Simulation summary

According to PBEsol, an antimony dopant on a titanium site (site 2 of 2) in BaTiO₃ (space group C222₁) (1 of 6 replaced) has a computed largest gap near EF of 2.210 eV and a computed electronic gap between occupied and empty levels of 0.000 eV. In the lab, undoped BaTiO3 (tetragonal, P4mm) shows a band gap of 3.2 eV (approximate).
At the WC level, HfSnS₄ (space group Imma) shows a mixing enthalpy with respect to Fd3̄m SnS₂ and Fd3̄m HfS₂ of 60.55 meV/atom.
According to SOGGA, Ti₇Sn₄ (space group C2/m) has a near-Fermi-level density of states (DOS, window half-width ≈ 0.4 eV) of 1.056 states/eV per atom.
At the PBEsol level, a nickel dopant on a platinum site in PtAs (space group P3̄m1) (1 of 18 replaced) shows a near-Fermi-level density of states (DOS, window half-width ≈ 0.4 eV) of 0.403 states/eV per atom.
According to PET-OMAD-S (machine-learned potential), a neutral silicon monovacancy (site 2 of 3) in Ca₂TaPt₃Si₄ (space group P4̄m2) (40-atom supercell, referenced to the pure elements) has a formation enthalpy of 1.45 eV.
According to PBEsol, Ti₄Ru₂NiPtBi₄ (space group I4̄) has an average volume per atom of 19.6 Å³ per atom.
At the r2SCAN level, a neutral yttrium monovacancy (site 1 of 2) in Y₃MoC₃ (space group Cmcm) (28-atom supercell, referenced to the pure elements) shows a formation enthalpy of 4.26 eV.
At the HSE06 level, C substituting for N in MgTaN2 (space group I41/amd) (1 in 16) shows a substitutional energy of 1.97 eV.
At the LDA level, a neutral tellurium self-interstitial in ordered GeS₀.₅Te₀.₅ (space group Cc) (32-atom supercell, referenced to the pure elements) (remark: doubtful: it includes the strain energy of another functional's geometry) shows a formation enthalpy of 1.67 eV.
According to BEEF-vdW, Sn2AsTe (space group P-3m1) has a near-Fermi-level density of states (DOS, window half-width ≈ 0.4 eV) of 0.468 states/eV per atom.
According to r2SCANh, a neutral cesium monovacancy (site 1 of 2) in CsC (space group P31m) (36-atom supercell) has a computed largest gap near EF of 3.604 eV, a total spin moment per cell of 1 Bohr magnetons and a maximum spin magnetic moment on a single atom of 0.056 Bohr magnetons.
At the RS-DDH level, a mercury dopant on an indium site (site 2 of 3) in In₃Al₅P₆As₂ (space group Pm) (1 of 6 replaced) (remark: doubtful) shows a total spin moment per cell of 0.000 Bohr magnetons and a maximum spin magnetic moment on a single atom of 0.000 Bohr magnetons.